Q: What does r²SCAN give for a (101)-oriented MnGa4Al surface (space group I4/mcm)?
A: The surface energy σ is 0.92 J/m2.

Task: estimate the r²SCAN result for NiAuSn2 (space group P-3m1).
Answer: V/N 19.5 A^3/atom

Q: What does GGA-PBEsol give for KHf4N5 (space group R-3m)?
A: The G is 106 GPa and the elastic modulus (E) is 266 GPa.

Task: estimate the OFR2 result for Pt4Ga2AlGe (space group Pmn21).
Answer: ΔHf -0.70 eV/atom

Task: estimate the r²SCAN result for InGaF4 (space group Pnma).
Answer: magnetic moment per atom 0.00 μB/atom

Task: estimate the r2SCAN+D4 result for BN (space group P-3c1).
Answer: ΔHf -1.40 eV/atom
As measured, BN (hexagonal, P63/mmc) has a formation enthalpy of -60.7 kcal/mol (298 K, combustion calorimetry).

Q: What does DD-RSH-CAM with spin-orbit coupling give for NaAgAl2F8 (space group Amm2)?
A: The calculated Eg is 9.22 eV.

Q: What does r²SCAN give for the (010) surface of NaScSiO4 (space group Pnma)?
A: The ionization potential is 6.03 eV.

Q: What does r²SCAN give for Gd4TiO4Se4 (space group C2/m)?
A: The ΔHf is -2.89 eV/atom.

Task: estimate the r²SCAN result for V4Ni2Pt3 (space group Immm).
Answer: largest atom-resolved magnetic moment 1.19 μB, net magnetization 0.00 T, spin polarization ratio at the Fermi energy (absolute value) 0.00 % and energy of the lowest non-ferromagnetic order relative to the ferromagnetic state -28 meV per magnetic atom

Task: estimate the r²SCAN result for a (010)-oriented Th2Ge2SiTe surface (space group Amm2) (remark: on the first side of (010), next to Te and Th).
Answer: Ea(H2(g) dissociative adsorption, r2SCAN) 1.94 eV and r²SCAN transition state energy for dissociative chemisorption of H2 1.94 eV

Task: estimate the r2SCAN+rVV10 result for Sm3AlO6 (space group P21/c).
Answer: bulk modulus B 176 GPa

Q: What does r2SCAN+rVV10 give for La6Co11Ga3 (space group I-42m)?
A: The largest atom-resolved magnetic moment is 1.86 μB, the net magnetization is 0.51 T, the spin polarization ratio at the Fermi energy (absolute value) is 28 % and the energy of the lowest non-ferromagnetic order relative to the ferromagnetic state is 7 meV per magnetic atom.

Task: estimate the r²SCAN result for NaLi3Mo6Se8 (space group P1).
Answer: ρ 6.00 g/cm³ and energy of cohesion 4.21 eV/atom

Q: What does r2SCAN+rVV10 give for MgGa2Se4 (space group Pnnm)?
A: The ρ is 4.54 g/cm³, the formation energy ΔEcp relative to the most competing phases is 52 meV atom⁻¹ and the energy of cohesion is 3.53 eV/atom.

Task: estimate the r²SCAN result for a (100)-oriented SrNiIn4 surface (space group Cmcm) (treated as non-magnetic).
Answer: vacuum work function 3.80 eV